rhombohedral Ag3TeS3F (space group R3m, rhombohedral) by DFT-r2SCAN -> formation enthalpy -0.38 eV/atom
tetragonal V5Mo4Rh (space group P4/mmm, tetragonal) by PET-OMAD-S (machine-learned potential) -> formation enthalpy -0.18 eV/atom
monoclinic Ir2Pt2Ni (space group C2/m, monoclinic) by DFT-PBEsol -> formation enthalpy 0.07 eV/atom
rhombohedral Hf3ScZn2Al6 (space group R3m, rhombohedral) by PET-OMAD-S (machine-learned potential) -> formation enthalpy -0.44 eV/atom
monoclinic Mg2Cd2Zn2Se5S (space group C2, monoclinic) by DFT (LDA) -> formation enthalpy -0.82 eV/atom
cubic ordered Sn0.5Si0.5C2N4 (space group P-43m, cubic) by DFT-PBEsol (remark: doubtful: two programs disagree under PBEsol) -> formation enthalpy 0.08 eV/atom
rhombohedral Ti2In2N (space group R-3m, rhombohedral) by r2SCAN+SOC (remark: doubtful: it includes the strain energy of another functional's geometry) -> formation enthalpy -0.94 eV/atom
NbRu5Si4 (space group P4/mmm) by OFR2 (remark: doubtful: it includes the strain energy of another functional's geometry) -> formation enthalpy -0.55 eV/atom